First-principles data

Formula & Space group & System & Method & Remark & Result \\
\hline
ordered Ga$_{0.125}$Al$_{0.875}$N & Cm & Re replacing Al, an ordered alloy, on the 4b site with 4 N neighbours at a mean 1.89 Å, in the growth that favours it most, with chemical potentials relative to the elements of 0 eV for Re and -2.23 eV for Al & r2SCAN with HSE06 band edges & an unsure finite-size correction; not checked against measurements & defect formation energy of the +4 charge state for E$_{F}$ at the valence band edge -1.53 eV; defect formation energy of the +3 charge state for E$_{F}$ at the valence band edge -1.38 eV; defect formation energy of the -3 charge state for E$_{F}$ at the valence band edge 19.94 eV \\
ordered AlSb$_{0.5}$As$_{0.5}$ & P$\bar{4}$m2 & In replacing Al, an ordered alloy, in the growth that favours it most, with chemical potentials relative to the elements of -0.41 eV for In and -0.48 eV for Al & r2SCAN+rVV10 with HSE06 band edges & not checked against measurements & defect formation energy of the 0 charge state for E$_{F}$ at the valence band edge 0.26 eV; formation energy with the Fermi level at midgap 0.26 eV \\
Al$_{7}$BN$_{8}$ & Cm & Ir replacing B, an ordered alloy, in the growth that favours it most, with chemical potentials relative to the elements of 0 eV for Ir and -1.72 eV for B & r2SCAN with HSE06 band edges & the host itself is unstable; the chemical potentials are unsure; not converged with the cell's size; an unsure finite-size correction; not checked against measurements & defect formation energy of the +3 charge state for E$_{F}$ at the valence band edge -0.51 eV; defect formation energy of the -4 charge state for E$_{F}$ at the valence band edge 19.21 eV \\
ordered Mg$_{0.125}$Zn$_{0.875}$Se & F$\bar{4}$3m & Sn replacing Se, an ordered alloy, on the 16e site with 4 Zn neighbours at a mean 2.47 Å, with the pure elements as reservoirs & HSE06 hybrid DFT & not checked against measurements & defect formation energy of the -2 charge state for E$_{F}$ at the valence band edge 8.46 eV \\
cubic dysprosium sesquioxide & - & Ru at an interstitial site, with the pure elements as reservoirs & HSE06 hybrid DFT & a lower state may be missing; a hybrid suits this metal reservoir poorly; the guest's 4f shell is frozen; not checked against measurements & defect formation energy of the 0 charge state for E$_{F}$ at the valence band edge 5.00 eV; defect formation energy of the -2 charge state for E$_{F}$ at the valence band edge 14.78 eV \\
ordered Hf$_{0.5}$Zr$_{0.5}$O$_{2}$ & P2$_{1}$ & Ti replacing Hf, an ordered alloy, in the growth that favours it most, with chemical potentials relative to the elements of -7.8 eV for Ti and -9.21 eV for Hf & r2SCAN with HSE06 band edges & not checked against measurements & defect formation energy of the -3 charge state for E$_{F}$ at the valence band edge 14.96 eV; defect formation energy of the -4 charge state for E$_{F}$ at the valence band edge 20.46 eV \\
ordered Mg$_{0.5}$Zn$_{0.5}$Se & P$\bar{4}$m2 & Ru replacing Zn, an ordered alloy, in the growth that favours it most, with chemical potentials relative to the elements of 0 eV for Ru and -0.83 eV for Zn & r2SCAN+rVV10 with HSE06 band edges & an unsure finite-size correction; not checked against measurements & defect formation energy of the +3 charge state for E$_{F}$ at the valence band edge 1.42 eV \\
zinc-blende GeSi & F-43m & K on Ge's site, in the growth that favours it most, with chemical potentials relative to the elements of -0.58 eV for K and 0 eV for Ge & r2SCAN with HSE06 band edges & not converged with the cell's size; not checked against measurements & defect formation energy of the +1 charge state for E$_{F}$ at the valence band edge 5.07 eV; defect formation energy of the 0 charge state for E$_{F}$ at the valence band edge 5.14 eV \\
2H-MoSe2 & P63/mmc & Li on Mo's site, in the growth that favours it most, with chemical potentials relative to the elements of -2.13 eV for Li and -2.27 eV for Mo & r2SCAN+rVV10 with HSE06 band edges & the defect may not keep this charge in a larger cell; an unsure finite-size correction; not checked against measurements & defect formation energy of the -5 charge state for E$_{F}$ at the valence band edge 9.86 eV \\
BN & F-43m & interstitial Mn, in the growth that favours it most, with chemical potentials relative to the elements of -0.11 eV for Mn & r2SCAN with HSE06 band edges & a lower state may be missing; not checked against measurements & defect formation energy of the +1 charge state for E$_{F}$ at the valence band edge 9.13 eV; defect formation energy of the 0 charge state for E$_{F}$ at the valence band edge 14.01 eV; defect formation energy of the -1 charge state for E$_{F}$ at the valence band edge 19.11 eV; defect formation energy of the -2 charge state for E$_{F}$ at the valence band edge 25.34 eV; formation energy with the Fermi level at midgap 12.03 eV \\
ZrSiO4 & I41/amd & interstitial Pd, in the growth that favours it most, with chemical potentials relative to the elements of 0 eV for Pd & r2SCAN with HSE06 band edges & a lower state may be missing; not checked against measurements & defect formation energy of the -4 charge state for E$_{F}$ at the valence band edge 29.07 eV; formation energy with the Fermi level at midgap 5.06 eV \\
ordered Mg$_{0.5}$Zn$_{0.5}$O & Pmc2$_{1}$ & Cl replacing O, an ordered alloy, on the 2a site with 2 Mg + 2 Zn neighbours at a mean 1.98 Å, in the growth that favours it most, with chemical potentials relative to the elements of -2.07 eV for Cl and -3.28 eV for O & r2SCAN with HSE06 band edges & the host itself is unstable; the chemical potentials are unsure; not converged with the cell's size; not checked against measurements & defect formation energy of the +1 charge state for E$_{F}$ at the valence band edge -2.04 eV; formation energy with the Fermi level at midgap -0.11 eV \\
tetragonal perovskite barium metatitanate & - & Si replacing O, on the 1b site with 2 Ti neighbours at a mean 2.05 Å, in the growth that favours it most, with chemical potentials relative to the elements of -0.73 eV for Si and -5.08 eV for O & r2SCAN with HSE06 band edges & the perfect host is probably unstable at 0 K; a lower state may be missing; an unsure finite-size correction; not checked against measurements & defect formation energy of the +6 charge state for E$_{F}$ at the valence band edge -12.77 eV; formation energy with the Fermi level at midgap -2.85 eV \\
Bi3SbTe6 & R-3m & interstitial Mg, an ordered alloy, in the growth that favours it most, with chemical potentials relative to the elements of -1.83 eV for Mg & r2SCAN+rVV10 with HSE06 band edges & a lower state may be missing; not checked against measurements & defect formation energy of the +2 charge state for E$_{F}$ at the valence band edge 0.10 eV; formation energy with the Fermi level at midgap 0.80 eV \\
B1 lead monosulfide & - & Bi replacing Pb, in the growth that favours it most, with chemical potentials relative to the elements of 0 eV for Bi and -0.58 eV for Pb & r2SCAN+rVV10 with HSE06 band edges + a hydrogenic model with r2SCAN's band mass & not checked against measurements & defect formation energy of the 0 charge state for E$_{F}$ at the valence band edge 0.42 eV \\
cubic strontium titanium trioxide & Pm$\bar{3}$m & Al replacing Ti, with the pure elements as reservoirs & HSE06 hybrid DFT & a hybrid suits this metal reservoir poorly; not checked against measurements & defect formation energy of the +1 charge state for E$_{F}$ at the valence band edge 2.51 eV \\